DFT results

Crystal  Theory  Energy change from the start [eV]
Si: silicon with 1 Au, 2 C and 2 H added, and 2 Si removed, structure 78f5d9  r2SCAN  -0.57